Computed values

| compound | space group | system | expt. | method | remark | surface energy [J/m²] |
|---|---|---|---|---|---|---|
| CaF2 | Pnma | (010) surface, 5.3 Å film | CaF2 (phase not stated): surface energy = 0.45 J/m² (78 K) | DFT-LDA | doubtful: it includes the strain energy of another functional's geometry | 0.98 |
| rhombohedral Ag₂Cu₂Al intermetallic | No. 160 | (112̄0) face, 7.0 Å film | - | r²SCAN | doubtful: it includes the strain energy of another functional's geometry | 1.08 |
| orthorhombic Hf₃O₈ (hafnium oxide) | No. 65 | (010) face, 16.8 Å film | - | GGA-PBE | - | 0.62 |
| trigonal RuIr intermetallic | No. 164 | (0001) face, 8.6 Å film | - | GGA-PBEsol | - | 2.34 |
| rutile germanium oxide (110) surface | - | 6.3 Å film | - | PET-MAD-S 1.6 (machine-learned potential) | - | 0.92 |
| B1 zinc monoxide (110) surface | - | 10.7 Å film | - | MACE-MPA-0+D3(BJ) (machine-learned potential) | - | 1.84 |
| tetragonal Si₅C₂Ge₃ (100) surface | No. 119 | 7.1 Å film | - | GGA-PBE | - | 0.87 |
| orthorhombic IrNiSi₂ (iridium nickel silicide) | No. 31 | (100) face, 5.2 Å film | - | MACE-MPA-0 (machine-learned potential) | - | 1.90 |
| Al5P2As3 | I-4m2 | (100) surface, 7.9 Å film | - | r²SCAN | - | 0.91 |
| rhombohedral InAlSb₂ (indium aluminum antimonide) | No. 160 | (112̄0) face, 6.7 Å film | - | GGA-PBEsol | - | 0.54 |
| galena (PbS) | Fm-3m | (001) surface, 14.7 Å film | - | GGA-PBE | - | 0.20 |
| Hf2TiMoC4 | C2/m | (010) surface, 4.7 Å film | - | PET-OMat-S (machine-learned potential) | - | 3.14 |
| zinc-blende aluminium arsenide (110) surface | - | 14.1 Å film | - | PBE+D3 | doubtful: it includes the strain energy of another functional's geometry | 0.91 |
| orthorhombic KFe₂S₃ (potassium iron sulfide) | No. 63 | (110) face, 20.0 Å film | - | PET-OMat-S (machine-learned potential) | - | 0.10 |
| orthorhombic lithium metatantalate (100) surface | No. 63 | 6.6 Å film | - | DFT-LDA | doubtful: it includes the strain energy of another functional's geometry | 0.35 |
| Ga5P4As | R3m | (11-20) surface, 5.9 Å film | - | GGA-PBE | - | 0.74 |